{"formula": "zinc-blende gallium phosphide", "sg": "F-43m", "case": "W_Ga center, lowest-energy configuration for each charge state", "xc": "HSE06", "remark": "not checked against measurements", "relaxation volume (charge 0) [Å³]": 2.3, "slope of the formation energy with tensile biaxial strain in the (001) plane (charge 0, minimum over orientations) [meV/%]": -23, "slope of the formation energy with tensile biaxial strain in the (001) plane (charge 0, maximum over orientations) [meV/%]": 3, "slope of the formation energy with tensile strain under uniaxial stress along [110] (charge 0, minimum over orientations) [meV/%]": -11, "slope of the formation energy with tensile strain under uniaxial stress along [110] (charge 0, maximum over orientations) [meV/%]": 2}
{"formula": "β-silicon nitride", "case": "N_Si center, charge -3, C1 symmetry, atom: the defect's N, with 2 N and 1 Si as neighbours", "xc": "r2SCAN", "remark": "further local modes may be missing", "on-site force constant (stiffest axis, with all other atoms held) [eV/Å²]": 21.8, "on-site force constant (middle axis, with all other atoms held) [eV/Å²]": 17.0, "on-site force constant (softest axis, with all other atoms held) [eV/Å²]": 8.03}
{"formula": "adsorbate-free (111) surface of CoSi2 with Si/Co/Si as its top three atomic layers", "case": "Hf atom (bonded to 3 N and 5 C) of intact adsorbed HfCp(NMe2)3, at a coverage of 0.91/nm²", "xc": "r2SCAN ΔSCF on r2SCAN+rVV10 geometries", "remark": "not checked against measurements; less sure for a transition metal in a compound", "core-level Hf 4f7/2 binding-energy shift (relative to Hf bonded to 3 N and 5 C in gaseous HfCp(NMe2)3, after adding the adsorbate-free surface's work function) [eV]": 1.41, "initial-state part of the Hf 4f7/2 shift (relative to Hf bonded to 3 N and 5 C in gaseous HfCp(NMe2)3, after adding the adsorbate-free surface's work function) [eV]": 4.07, "final-state (screening) part of the Hf 4f7/2 shift (relative to Hf bonded to 3 N and 5 C in gaseous HfCp(NMe2)3, after adding the adsorbate-free surface's work function) [eV]": -2.66}
{"formula": "the reaction Al(C2H5)3* → Al(C2H5)2* + C2H5* on Al/Rh-terminated RhAl(110)", "xc": "optB88-vdW//rev-vdW-DF2", "remark": "this method puts whole depositions too far uphill", "reaction energy (each species adsorbed separately) [eV]": -0.06}
{"formula": "H2O2* dissociation to 2 OH* on the Rh(111) surface covered with 6.0 CH3C per nm²", "case": "1.01 nm² surface supercell", "xc": "harmonic transition-state theory on r2SCAN+rVV10//rev-vdW-DF2", "remark": "the same calculation in rev-vdW-DF2 missed its lab check on clean surfaces' barriers; any barrier to entering the layer is left out; the slab's lower magnetic state isn't used", "log10 of the reaction probability per collision from the gas (300 °C, if the layer doesn't block it)": 0.0}
{"formula": "reaction of the HF2⁻ anion with SiF3–SnH3 (model compound for SiGeSn) that cleaves the Si–Sn linkage in water", "case": "3 extra explicit H2O, [etchant] = 1 M, associative pathway", "xc": "ωB97M-V/SMD//B3LYP-D4", "remark": "this method missed its lab check; no saddle was found, so a constrained structure stands in for it", "Gibbs energy of the first transition state relative to the separated reactants (Si-F forms, 25 °C) [kJ/mol]": 24.8}
{"formula": "pair of neutral Cr and Cs atoms in vacuum", "case": "lowest-energy electronic solution found, classical scattering integral over the repulsive part of the pair potential, energy as E_CM", "xc": "scalar-relativistic LDA", "remark": "not checked against measurements", "momentum-transfer cross section (at 100 eV) [Å²]": 4.58, "momentum-transfer cross section (at 300 eV) [Å²]": 2.83, "momentum-transfer cross section (at 1000 eV) [Å²]": 1.49, "momentum-transfer cross section (at 3000 eV) [Å²]": 0.781}
{"formula": "CN adlayer on Al-terminated Al3Ti(110)", "case": "1.4 nm² surface supercell", "xc": "r2SCAN+rVV10//rev-vdW-DF2", "remark": "not checked against measurements; the surface itself rearranges", "mean formation energy per adsorbate (2.9 per nm², against CH4(g), NH3(g) and H2(g)) [eV]": 2.20, "mean formation energy per adsorbate (4.3 per nm², against CH4(g), NH3(g) and H2(g)) [eV]": 2.16}
{"formula": "amorphous In-Ga-Zn oxide (In:Ga:Zn = 1:4:1)", "case": "O atom (bonded to 3 Ga; 3.63 Å from the defect) at interstitial H (charge -1; as a hydroxyl; nearest metals Ga at 2.4 Å, Ga at 2.5 Å, In at 2.6 Å, Ga at 2.7 Å and In at 2.9 Å)", "xc": "r2SCAN", "remark": "not checked against measurements; a learned potential made the glass; metals trap two of the electrons, and in HSE06 such forms are almost never as stable as charge +1; includes a lasting rearrangement of the glass; without the cell's charged background, about 0.2 eV higher per unit of positive charge; with the core hole its sign may differ", "initial-state O 1s binding-energy shift (relative to its element's mean in the defect-free film) [eV]": 0.01, "initial-state O 1s binding-energy shift (relative to the same atom without the defect) [eV]": -0.45}
{"formula": "gas-phase reaction Sn(allyl)2 → Sn(allyl) + allyl", "xc": "ωB97M(2)//PBE0-D3(BJ)", "remark": "not checked against measurements", "bond dissociation enthalpy at 298 K [kJ/mol]": 187.0}
{"formula": "adsorbed IrF2 on Al/Ir-terminated IrAl(110)", "xc": "rev-vdW-DF2", "remark": "this method missed its lab check", "formation energy (against Ir(s), HF(g) and H2(g)) [eV]": 0.72}
{"formula": "amorphous In-Ga-Zn oxide (In:Ga:Zn = 3:1:2)", "case": "Zn atom (bonded to 4 O; 3.98 Å from the defect) at interstitial H (charge -1; as H on metal; nearest metals In at 1.7 Å, Zn at 2.4 Å, Zn at 2.4 Å, Zn at 2.5 Å and In at 2.8 Å)", "xc": "r2SCAN", "remark": "not checked against measurements; a learned potential made the glass; usually not the lowest form at this charge; without the cell's charged background, about 0.2 eV higher per unit of positive charge; with the core hole its sign may differ", "initial-state Zn 1s binding-energy shift (relative to its element's mean in the defect-free film) [eV]": 0.41, "initial-state Zn 1s binding-energy shift (relative to the same atom without the defect) [eV]": -0.04}
{"formula": "C-type yttrium oxide", "case": "Mg_i center", "xc": "HSE06", "remark": "a lower state may be missing; the host's gap may be too narrow; this method missed its lab check", "transition level above valence band (+2/+1) [eV]": 4.75, "transition level below conduction band (+2/+1) [eV]": 0.91, "transition level above valence band (+1/0) [eV]": 4.99, "transition level below conduction band (+1/0) [eV]": 0.67}
{"formula": "a-HfO2/a-In3GaZn2O8 stack", "case": "O atom (bonded to 1 Ga at 1.90 Å, 1 In at 2.13 Å and 1 Hf at 2.17 Å; 3.6 Å from the defect's centre; 1.9 Å into the amorphous In3GaZn2O8 from the interface) at N on O's site with added H (charge +2; 1.6 Å into the amorphous In3GaZn2O8 from the interface) in a stack", "xc": "PBEsol ΔSCF on HSE06 geometries", "remark": "atoms' shifts narrowly missed their lab check; one small model of the interface; includes a wider rearrangement of the stack; a lower structure may be missing", "core-level O 1s binding-energy shift (relative to the same atom without the defect) [eV]": 0.03, "initial-state part of the O 1s shift (relative to the same atom without the defect) [eV]": -0.02, "final-state (screening) part of the O 1s shift (relative to the same atom without the defect) [eV]": 0.05}
{"formula": "an adlayer of N(CH3)2 on Si/Ti-terminated Ti5Si3(0001)", "case": "1.44 nm² cell", "xc": "optB88-vdW//rev-vdW-DF2", "remark": "not checked against measurements; its magnetic state may differ from rev-vdW-DF2's", "mean formation energy per adsorbate (4.2 per nm², against CH4(g), NH3(g) and H2(g)) [eV]": 0.60}
{"formula": "α-cristobalite SiO2(101) with 4.9 single silanols per nm²", "case": "reaction O-SiH3* + H2O + H2O → O-SiH2(OH)* + H2 + H2O (co-reactant's ligand exchange; following O-H* + SiH3(NiPr2) → O-SiH3* + HNiPr2; the grafted Si is bonded to one O of the surface), 1.63 nm² cell", "xc": "HSE06-D3(BJ)//r2SCAN+rVV10", "remark": "r2SCAN+rVV10 missed its lab check on barriers; a higher saddle may lie on the way", "activation barrier (from the adsorbed state) [eV]": 1.35, "transition-state energy (relative to the separated reactants) [eV]": -0.02, "reverse barrier (from the adsorbed products) [eV]": 1.66}